bare Mo(110), C atom (in C6H6N; bonded to H and 2 C, and to Mo of the surface; C-C 1.43 to 1.45 Å, C-surface Mo 2.39 Å) of the adsorbed product of the step aniline → NHPh* + H* (aniline dissociates at a bond to H), coverage 0.89 per nm² / RPBE ΔSCF on r2SCAN+rVV10 geometries (remark: its lab check passed, but had no case like this; the product may have lower forms) / C 1s binding energy (referenced to the Fermi level, calibrated to one measured line): 284.52 eV
a-HfO₂ (6.7 OH/nm²), reaction C4H7O2* + H* → C3H8 + CO2* at a full inhibitor layer of butanoic acid (bound by nPrCOOH + OH* → C4H7O2* + H2O; 5.0 per nm²), 1.19 nm² cell / transition-state theory on optB88-vdW//r2SCAN+rVV10 (remark: r2SCAN+rVV10 missed its lab check on layers' densities and losses; a product that is written as adsorbed lies loose; one patch of a glass that a learned potential made; other bonds change too; the loss may only thin the layer; with estimated vibrations) / common logarithm of the net per-site reaction rate in s⁻¹ at 150 °C, competition from other reactions ignored: -20.8 / common logarithm of the net per-site reaction rate in s⁻¹ at 250 °C, competition from other reactions ignored: -14.3 / common logarithm of the net per-site reaction rate in s⁻¹ at 350 °C, competition from other reactions ignored: -9.8 / common logarithm of the net per-site reaction rate in s⁻¹ at 450 °C, competition from other reactions ignored: -6.6
β-Si3N4(0001) with 6.0 NH2 and 6.0 NH per nm², band of the antisymmetric Si-N stretch of NH bonded to two Si (mixed with the bend of NH bonded to two Si; motion of the slab's own bonds; 9 modes per cell), 1.5 nm² cell / DFT (PBEsol) (remark: not checked against measurements) / out-of-plane IR intensity per cell: 30 km/mol
a-InGaZnO₄ at a low density of 4.75 g/cm³, In atom (bonded to 6 O; to 5 O without the defect; 2.85 Å from the defect) at interstitial H (charge +1; as a hydroxyl; nearest metals In at 2.8 Å, In at 2.8 Å, Ga at 2.8 Å, In at 2.9 Å and Ga at 2.9 Å) / r2SCAN meta-GGA (remark: not checked against measurements; a learned potential made the glass; without the cell's charged background, about 0.2 eV higher per unit of positive charge; with the core hole its sign may differ) / initial-state ΔBE(In 1s) vs. the In mean in the defect-free film: 0.56 eV / initial-state In 1s core-level binding energy shift relative to the same atom in the defect-free structure: 0.41 eV
O-deficient, La-doped monoclinic Hf₀.₅Zr₀.₅O₂ (P21/c), 6.25% of cation sites holding La and 1.56% of O sites empty for charge neutrality, clamped to the polar phase's (001) plane at +3% biaxial strain, in its own lowest orientation, one quasi-random Hf15Zr15La2O63 cell / HSE06 on r2SCAN+rVV10 geometries (remark: not checked against measurements) / calculated band gap E_g (counting any defect levels): 5.0 eV
Si (Fd-3m) with Ge on 1.56% of the Si sites (7.7×10²⁰ cm⁻³), periodic array of neutral dopants, at the undoped r2SCAN lattice / r2SCAN meta-GGA / mean stress-free linear lattice strain: 0.059 % / dopant-induced linear strain normalized to dopant density: 0.76 Å³
interstitial O in a stack of amorphous SiO2 between TaN(001) electrodes with 4.0 more O per nm², 2.0 Å from the electrode's outer plane at interface 1, 8.0×10¹³ per cm² / LAK (remark: one site in one model) / defect-induced gain in Bader electrons of the electrode: -1.02 / net atomic charge of O from Bader analysis: -1.44 e
gaseous SiI(NMe2)3, name: tris(dimethylamino)iodosilane / binary-encounter-Bethe (BEB) theory on Hartree-Fock orbitals with an ωB97M-V threshold (remark: not checked against measurements) / electron-impact ionisation rate coefficient for Maxwellian electrons at kT = 2 eV: 1.6e-15 m³/s / electron-impact ionisation rate coefficient for Maxwellian electrons at kT = 3 eV: 9.8e-15 m³/s / electron-impact ionisation rate coefficient for Maxwellian electrons at kT = 5 eV: 5.1e-14 m³/s / electron-impact ionisation rate coefficient for Maxwellian electrons at kT = 10 eV: 2.4e-13 m³/s
hydroxylated m-ZrO₂(1̄11), bridging OH coverage 4.5 nm⁻², HfCl4 adsorbed on a full inhibitor layer of (dimethylamino)trimethylsilane (bound by SiMe3(NMe2) + H* → SiC3H9* + C2H7N; 3.0 per nm²), 1.33 nm² cell, gas at 10 Pa / transition-state theory on rev-vdW-DF2//r2SCAN+rVV10 (remark: not checked against measurements; with estimated vibrations) / lg θ_eq for molecular adsorption at 250 °C, with no reactions considered: -10.6
gas-phase oxidative addition Ru(CH3)Cp(CO) + SiH2Cl2 → RuH(SiHCl2)(CH3)Cp(CO) / ωB97X-D3(BJ) / Ru partial charge in the first reactant (Hirshfeld scheme): 0.32 e / length of the silicon–hydrogen bond that reacts in the second reactant: 1.47 Å / second-reactant Mayer bond order for the Si–H bond that undergoes reaction: 0.94 / q(Si) (Hirshfeld, second reactant): 0.35 e
NH₂-functionalized (101) face of α-cristobalite SiO₂ (4.9 groups/nm²), band of the Si-N stretch of NH2 bonded to Si (mixed with the motion of the slab's own bonds; rock of NH2 bonded to Si; 2 modes per cell) at the reacting site before the step N-H* + HfCl4 → N-HfCl3* + HCl, 1.6 nm² cell / r2SCAN+rVV10 (remark: one of several forms of this termination) / average length of the stretching bonds: 1.707 Å / longitudinal interatomic force constant (Cartesian IFC) of the bond: 22.6 eV/Å² / proportion of the band due to the named motion: 50 %
bare CoSi2(111), ending in a Si-Co-Si trilayer, surface Si atom (bonded to 3 Co and 3 Si, and to O of the adsorbate; 0.1 Å below the adsorbate-free surface's top heavy atom) beside intact adsorbed EtOH, coverage 0.91 per nm² / r2SCAN on r2SCAN+rVV10 geometries / Bader atomic charge q(Si) in the electronic ground state: 0.88 e / Bader charge of Si with the core hole (hole charge included): 0.04 e
clean GaN(0001)-2×2 with Ga adatoms, strained by +3.0% in its plane, neutral In atom on Ga's site, 1.11 nm² cell / rev-vdW-DF2//r2SCAN+rVV10 (remark: r2SCAN+rVV10 missed its lab check) / segregation energy from the fifth atomic layer to an adatom's place (negative if favourable): -1.01 eV / segregation energy from the fifth atomic layer to the top atomic layer (a site that bears an adatom) (negative if favourable): -0.70 eV / segregation energy from the fifth atomic layer to the top atomic layer (a threefold site) (negative if favourable): -0.41 eV / E_seg (atomic layer 5 → 3, negative if favorable): 0.00 eV
one Cu atom on free-standing monolayer 1H-MoS2 with one S vacancy in the upper face, at 2% biaxial tension / rev-vdW-DF2 on r2SCAN+rVV10 geometries (remark: the same calculation in r2SCAN+rVV10 missed its lab check) / maximum binding energy over all sites, relative to the free atom (positive = bound): 3.05 eV / E_TS − E_free atom for penetration through the sheet: 0.91 eV / energy relative to an adatom on the pristine sheet at its deepest site: -1.62 eV / transition-state energy for passing through the sheet, relative to an adatom on the pristine sheet: 2.33 eV
reaction Ru(chd)(CO)3* → Ru(CO)3* + chd* on Ru(10-15), chd: 1,3-cyclohexadiene / harmonic transition-state theory on RPBE//rev-vdW-DF2 (remark: it probably has a faster way to split; DFT didn't follow the whole path) / log₁₀ of the forward rate constant k_f (s⁻¹) at 200 °C: 5.6 / log₁₀ of the forward rate constant k_f (s⁻¹) at 300 °C: 6.9 / log₁₀ of the forward rate constant k_f (s⁻¹) at 400 °C: 7.9 / log10 of the site-normalized backward rate constant in s⁻¹ at unit coverages, 300 °C: -12.6 / log10 of the probability of reaction per surface impingement from the gas at 300 °C: -2.1
2H-Se₂W, Asᵢ center, with the pure elements as reservoirs / HSE06 hybrid DFT (remark: a lower state may be missing; not checked against measurements) / defect formation energy at mid-gap: 4.00 eV / stable charge state q at midgap E_F: -1 e / formation energy in the +2 charge state with the Fermi level at the valence band maximum: 4.15 eV / formation energy in the 0 charge state with the Fermi level at the valence band maximum: 4.26 eV / formation energy in the -1 charge state with the Fermi level at the valence band maximum: 4.76 eV
atomic W adsorbed on W(110) / optB88-vdW//rev-vdW-DF2 (remark: the same calculation in rev-vdW-DF2 missed its lab check) / formation energy with solid elemental W as reference: 1.22 eV
substitutional Sc on the Li site at the 180° (112̄0) domain wall of LiNbO₃ (R3c), the Y wall, charge +2, defect at (0.25, 0.25, 0.25) of the non-polar parent's rhombohedral cell, one defect per 82 Å² of wall / HSE06 on r2SCAN+rVV10 geometries (remark: not checked against measurements; uncorrected for its images' field, which can attract the wall) / defect–domain-wall binding energy (positive = attractive): 0.016 eV / absolute value of the defect energy difference between the two domains: 0.002 eV
an isolated pair of neutral K and Sb atoms, lowest electronic state found / scalar-relativistic r2SCAN / energy of the second-lowest electron configuration found relative to the lowest at r = 1 Å: 0.38 eV / energy of the second-lowest electron configuration found relative to the lowest at r = 2 Å: 0.86 eV / energy of the second-lowest electron configuration found relative to the lowest at r = 2.2 Å: 0.04 eV / energy of the second-lowest electron configuration found relative to the lowest at r = 2.4 Å: 0.60 eV / energy of the second-lowest electron configuration found relative to the lowest at r = 2.6 Å: 0.21 eV / energy of the second-lowest electron configuration found relative to the lowest at r = 2.8 Å: 0.06 eV
amorphous ternary oxide containing indium and zinc in a mole ratio of 1 to 3, Zn atom (bonded to 4 O; 3.32 Å from the defect) at an O vacancy (charge +2; the missing O was bonded to 1 In and 4 Zn; nearest metals Zn at 2.0 Å, Zn at 2.0 Å, In at 2.3 Å, Zn at 2.8 Å and Zn at 2.9 Å) / HSE06 on r2SCAN geometries (remark: such values missed their lab check; a learned potential made the glass) / ⁶⁷Zn quadrupole coupling C_Q (eQV_zz/h): -15.5 MHz
Si, Zn_{Si}-B_{Si}, charge 0, spin 1/2, about Cs symmetry, nucleus: Si with 4 Si at 2.36 to 2.37 Å, 3.81 Å from the atom with the most spin, mean of 2 alike, the lower in isotropic coupling's size of 2 such / DD-PBE0 on HSE06 geometries (remark: the ground state is unsure; probably depends on the cell's size; the isotropic part lacks core polarization) / ²⁹Si isotropic hf coupling (A_xx + A_yy + A_zz)/3: -5.10 MHz / anisotropic HF interaction constant b for ²⁹Si (defined by A∥ = a + 2b): -2.79 MHz
interstitial H near the interface of SiO2 on Si0.75Ge0.25(110) strained to Si, 5.2 Å into the amorphous SiO2 from interface 2, bonded to 1 O at charge +1, bonded to 1 Si at charge -1 / r2SCAN meta-GGA (remark: one site in one model; a metastable level in HSE06; its depth differs with its charge; the same calculation in HSE06 missed its lab check) / energy of the 0/-1 transition level relative to the valence-band edge of Si₀.₇₅Ge₀.₂₅: 0.08 eV
gaseous FeBr2, name: iron dibromide / ωB97M-V//ωB97X-D3(BJ) (remark: not checked against measurements) / vertical IP: 10.20 eV / first adiabatic ionization energy: 10.03 eV / vertical electron affinity: 2.25 eV / adiabatic electron affinity: 2.27 eV / vertical detachment energy (VDE) of the anion: 2.32 eV
gas-phase reaction CH3CH(CH3)NCH2 → CH3CHCH2 + CH2NH / r2SCAN+rVV10//PBE0-D3(BJ) (remark: not checked against measurements) / ΔH_rxn at 298 K: 100.7 kJ/mol
zinc-blende AlAs (F-43m), Zn on Al's site, charge -1, no free-carrier scattering / r2SCAN + T-matrix and Boltzmann transport (remark: this method missed its lab check on dopants that give free carriers; the defect's scattering is probably a little low) / κ_ph (T = 300 K, n_def = 1 × 10¹⁷ cm⁻³): 100 W m⁻¹ K⁻¹ / 300 K lattice thermal conductivity at a defect density of 1E18 cm-3: 98.5 W m⁻¹ K⁻¹ / lattice heat conductivity for 1 × 10¹⁹ defects per cubic centimeter at room temperature: 85.4 W m⁻¹ K⁻¹ / lattice thermal conductivity at room temperature for a defect concentration of 1 × 10²⁰ cm⁻³: 49.0 W m⁻¹ K⁻¹ / κ_ph (T = 300 K, n_def = 1 × 10²¹ cm⁻³): 20.9 W m⁻¹ K⁻¹
gas-phase fragmentation of the NClBr₂⁻ anion to Cl⁻ and neutral NBr₂ / ωB97M-V//ωB97X-D3(BJ) (remark: not checked against measurements) / dissociation energy (T = 0 K): 0.51 eV
CF3 adsorbed on bare RuAl(110), coverage 1.00 per nm², reacted: split into CF (on Ru) and 2 × F (on Al and Ru), 2 C-F bonds opened / r2SCAN+rVV10 (remark: this method missed its lab check; other products may be lower) / adsorption energy of the reacted state relative to the gas-phase molecule (negative if exothermic): -4.24 eV
isolated neutral Al–Ar diatomic system, lowest electronic state found, relative to the separate atoms / scalar-relativistic ωB97M-V (remark: not checked against measurements) / interaction energy at a separation of 1.5 Å: 11.15 eV / interaction energy at a separation of 1.6 Å: 7.714 eV / interaction energy at a separation of 1.8 Å: 3.857 eV / interaction energy at a separation of 2 Å: 2.036 eV / interaction energy at a separation of 2.2 Å: 1.107 eV / interaction energy at a separation of 2.4 Å: 0.600 eV
Co(CH₂CHCH₂)(CO)₃* → Co(CH₂CHCH₂)(CO)₂* + CO* on Co/Si-terminated CoSi(100) / RPBE//rev-vdW-DF2 / activation energy from the adsorbed reactant: 0.05 eV / transition-state level on the energy profile, with the gas-phase reactant as zero: -0.12 eV
vapor-phase elimination of atomic O from IrO₂ to give IrO / CCSD(T)//ωB97X-D3(BJ) (remark: not checked against measurements; some of this molecule's thresholds have a large triples correction; includes a large, rough spin-orbit shift; a ground state's spin is unsure) / 0 K bond dissociation energy: 5.73 eV
amorphous ternary oxide containing indium and zinc in a mole ratio of 1 to 1, O atom (neighbours Zn at 1.98 Å (which has 4 O), Zn at 2.02 Å (3 O), Zn at 2.02 Å (4 O), In at 2.17 Å (6 O); 2.92 Å from the defect) at an O vacancy (charge +1; the missing O was bonded to 1 In and 2 Zn; nearest metals Zn at 1.7 Å, Zn at 2.0 Å, In at 2.4 Å, In at 3.4 Å and Zn at 3.6 Å) / LAK on r2SCAN geometries (remark: a learned potential made the glass; the structure isn't a minimum in HSE06; it may ionize in a larger cell; this form is never the stable one in HSE06) / N_s↑ − N_s↓ in the atom's PAW sphere: 0.003 electrons / n_p↑ − n_p↓ within the atomic PAW sphere: 0.032 electrons
AsBaPt (P2₁3, cubic), r2SCAN structure / HSE06 + Boltzmann transport with a constant mean free path (remark: not checked against measurements; without dispersion, so weakly bound layers or chains may lie too far apart) / orbital magnetoresistance with the field perpendicular to the current (three-axis average, field × mean free path = 100 T nm): 3.4 % / orbital magnetoresistance with the field perpendicular to the current (three-axis average, field × mean free path = 1000 T nm): 180 % / relative resistivity change from orbital motion in a longitudinal magnetic field, averaged over three axes at Bℓ = 100 T nm: 0.73 % / relative resistivity change from orbital motion in a longitudinal magnetic field, averaged over three axes at Bℓ = 1000 T nm: 9.0 %